Computed values

In$_{5}$AlP$_{4}$Sb$_{2}$ (P3m1, No. 156), neutral vacancy on the P sublattice (V$_{P}$) (site 1 of 4), 36-atom supercell, elemental reference states by DFT (PBEsol) (remark: doubtful) -> formation energy E$_{f}$ 1.50 eV
Sb$_{2}$Te$_{2}$SeS (P$\bar{1}$, No. 2) by SOGGA -> formation enthalpy -0.12 eV atom⁻¹
Ca$_{3}$FeN$_{3}$(001) surface (Cmcm, No. 63), 5.0-Å-thick slab by DFT (PBEsol) -> average nearest-neighbor distance 2.001 Å, film thickness t from the outermost nuclear positions 2.617 Å, shortest interatomic distance 1.748 Å
Y$_{3}$Bi$_{2}$S(11$\bar{2}$0) surface (P$\bar{3}$m1, No. 164), 8.4-Å-thick slab by HSEsol -> theoretical E$_{g}$ 0.00 eV
La$_{2}$RuFeSi$_{4}$ (Amm2, No. 38), neutral Ru-on-Fe antisite (Ru$_{Fe}$), supercell of 32 atoms by DFT (PBEsol) -> electronic density of states near the Fermi level (within about 0.4 eV) 0.563 states/eV per atom
LiTaRuSi (F$\bar{4}$3m, No. 216) by DFT (PBEsol) -> c$_{44}$ 138.2 GPa, ν$_{VRH}$ 0.289, aggregate compressional wave velocity V$_{P}$ 5.814 km/s, polycrystalline transverse sound velocity 3.165 km/s, θ$_{D}$^el 442.6 K
Hf$_{3}$ZrIn$_{3}$ (P6$_{3}$/m, No. 176) by optB88-vdW -> electronic density of states near the Fermi level (within about 0.4 eV) 0.735 states/eV per atom
IrP$_{2}$(010) surface (P2$_{1}$/c, No. 14), 14.5-Å-thick slab by r2SCAN meta-GGA -> work function φ 5.10 eV
CsAuH$_{3}$ (I4/mmm, No. 139) by PET-MAD-S 1.6 (machine-learned potential) -> bulk modulus 16 GPa
In7AsSb6 (Cm), Pb substituting for In (site 7 of 7), 1 in 21 by r2SCAN meta-GGA -> substitution energy 1.13 eV
Sr2NiZn2P3 (P63/mmc), Ba substituting for Sr, 1 in 12 by MACE-MPA-0 (machine-learned potential) -> substitution energy 0.37 eV
ordered Hf$_{0.25}$Zr$_{0.75}$Si$_{2}$ (Cm, No. 8) by rSCAN (remark: doubtful: it includes the strain energy of another functional's geometry) -> formation enthalpy -0.65 eV atom⁻¹